Computed values

Q: What does DFT (r2SCAN) give for the (001) surface plane of Co8Al [I4/mmm] (3.5-Å-thick slab)?
A: The net magnetic moment μ is 1.67 μ_B/atom.

Q: What does HSE03 give for the (11-20) surface plane of Hf2Ni4ZnAl [P-3m1] (10.1-Å-thick slab)?
A: The mean density of states in a window of roughly ±0.2 eV centred on E_F is 0.511 states/eV per atom.

Task: estimate the DFT (PBEsol) result for LaNiO6I [P312] (remark: without LO-TO splitting).
Answer: highest phonon wavenumber at q = 0 (without LO–TO splitting) 674 cm-1

Q: What does DFT (r2SCAN) give for Mn at the vanadium position (Mn_V) in TaV2C2 [R-3m] (substituted fraction x = 1/14)?
A: The substitution energy is 0.88 eV.

Task: estimate the DFT (LDA) result for the (110) surface plane of ScAuCuGa [F-43m] (11.2-Å-thick slab).
Answer: electron work function 4.31 eV

Task: estimate the SG4 result for a sheet of Sc2PTe2.
Answer: electron work function 5.36 eV

Task: estimate the r²SCAN+SOC result for the (111) surface plane of Ti3Ga [Pm-3m] (11.5-Å-thick slab).
Answer: γ_surf 2.02 J/m2

Task: estimate the r²SCAN+rVV10 result for Au at the Ag position (Au_Ag) in Y2AgSn [P4/mmm] (substituted fraction x = 1/8).
Answer: mean density of states in a window of roughly ±0.4 eV centred on E_F 0.712 states/eV per atom

Q: What does DFT (PBEsol) give for the (010) surface plane of Pt2B [Pnnm] (13.9-Å-thick slab)?
A: The electron work function is 5.14 eV.

Q: What does rev-vdW-DF2 give for the (11-20) surface plane of Au3Sb2 [R-3m] (4.0-Å-thick slab)?
A: The calculated energy band gap is 0.00 eV.

Q: What does DFT (r2SCAN) give for the (010) surface plane of LiSeAsS [Cm] (5.3-Å-thick slab)?
A: The valence band maximum below the vacuum level is 5.61 eV.

Task: estimate the DFT (r2SCAN) result for Pb at the Sn position (Pb_Sn) in Ag2CdSnS4 [I-42m] (substituted fraction x = 1/4).
Answer: lattice constant a 5.759 Å, unit-cell parameter c 11.95 Å, average distance from the dopant site to its 4 nearest neighbors 2.534 Å and relative change in volume per atom 0.762 %

Q: What does DFT (PBEsol) give for the (110) surface plane of Sr2Ru3O8 [C2/m] (10.8-Å-thick slab)?
A: The mean density of states in a window of roughly ±0.2 eV centred on E_F is 0.494 states/eV per atom and the maximum local spin moment is 0.000 μ_B.

Task: estimate the PBEsol+SOC result for N substituting for C (site 2 of 7) in TaSi6C7 [R3m] (14.3% N).
Answer: mean density of states in a window of roughly ±0.4 eV centred on E_F 0.166 states/eV per atom

Task: estimate the PBEsol+SOC result for the (100) surface plane of YMn2B2 [I4/mmm] (3.4-Å-thick slab).
Answer: electron work function 3.15 eV

Task: estimate the HLE16 result for H at the O position (H_O) (next to 1 Fe and 1 Hf) in PbFe2HfO6 [Amm2] (dopant: H, 16.7%) (remark: not the ground state).
Answer: net spin magnetic moment per cell 8.999 μ_B and maximum local spin moment 3.897 μ_B

Q: What does DFT (LDA) give for a two-dimensional (2D) nanosheet of CdSn2I6 [C2/m] (thickness of 2 layers)?
A: The CBM depth below vacuum is 4.23 eV.

Q: What does DFT (r2SCAN) give for the (001) surface plane of Y2Zr2N3 [C2/m] (5.5-Å-thick slab)?
A: The γ_surf is 1.86 J/m2.

Q: What does DFT (PBEsol) give for the (001) surface plane of Cu4MnTe4 [I-42m] (17.7-Å-thick slab)?
A: The γ_surf is 0.58 J/m2.

Q: What does DFT (LDA) give for Ta substituting for Pb in galena (PbS) [Fm-3m] (1 in 16) (remark: doubtful: the moment doesn't fit the electron count, so bands are partly filled on this k-mesh)?
A: The net spin magnetic moment per cell is 0.633 μ_B and the maximum local spin moment is 0.317 μ_B.

Task: estimate the MACE-MPA-0 (machine-learned potential) result for Ni2VP3 [Pmc2_1].
Answer: Hill shear modulus 88.69 GPa, E_Hill 222.8 GPa, Voigt-Reuss-Hill Poisson ratio ν_VRH 0.256, speed of sound (longitudinal, polycrystalline) 6.708 km s⁻¹, transverse elastic wave velocity in the polycrystal 3.843 km s⁻¹ and θ_D from the mean sound velocity 554.6 K

Q: What does DFT (PBEsol) give for a neutral Mn antisite on the Ni site (Mn_Ni) in MnFe4CoNi2 [P2/m] (pure-element reservoirs, 32-atom supercell) (remark: doubtful)?
A: The energy of formation is -0.02 eV.

Q: What does rVV10 give for Pt substituting for Ir in Ta3Ir [Pm-3n] (1 in 8)?
A: The mean density of states in a window of roughly ±0.4 eV centred on E_F is 0.629 states/eV per atom.

Task: estimate the HSE06+D3 result for a two-dimensional (2D) nanosheet of SnSSe [C2/m] (thickness of 2 layers).
Answer: conduction-band effective mass 0.33 m₀

Task: estimate the TM result for Ag substituting for Mg in MgCuIn4 [I4/mcm] (1 in 4) (remark: doubtful).
Answer: mean density of states in a window of roughly ±0.4 eV centred on E_F 0.329 states/eV per atom

Task: estimate the Hartree-Fock result for a neutral vacant Ge site (Vac_Ge) in spinel SnGe2N4 (28-atom supercell).
Answer: net spin magnetic moment per cell 4 μ_B and maximum local spin moment 0.810 μ_B

Q: What does hybrid DFT (HSE06) give for a neutral vacant Rh site (Vac_Rh) (site 1 of 4) in Y3Rh8Ga [Cm] (36-atom supercell)?
A: The mean density of states in a window of roughly ±0.4 eV centred on E_F is 0.620 states/eV per atom.

Task: estimate the DFT (LDA) result for the (110) surface plane of LaCu2 [I4_1/amd] (12.7-Å-thick slab).
Answer: electron work function 3.40 eV

Task: estimate the hybrid DFT (HSE06) result for the (010) surface of Sc6Te2Se [C2/m] (3.8 Å film).
Answer: valence band maximum below the vacuum level 3.08 eV

Q: What does r²SCAN+rVV10 give for Sb8TeSe2 [C2/m]?
A: The lattice constant a is 7.348 Å, the b-axis length is 4.263 Å, the unit-cell parameter c is 21.23 Å, the D_calc is 6.331 g/cm3, the mean distance to the closest neighbouring atom is 2.905 Å and the avg. distance from Te to its 3 NNs is 3.153 Å.

Q: What does hybrid DFT (HSE06) give for Co at the Ir position (Co_Ir) in Sr2CaIr [Pnma] (substituted fraction x = 1/8)?
A: The mean density of states in a window of roughly ±0.4 eV centred on E_F is 0.454 states/eV per atom.

Task: estimate the BEEF-vdW result for Li5GaS4 [P2_1/m].
Answer: calculated width of the largest electronic gap close to E_F 3.009 eV and calculated energy of the lowest unoccupied state relative to the highest occupied state 3.009 eV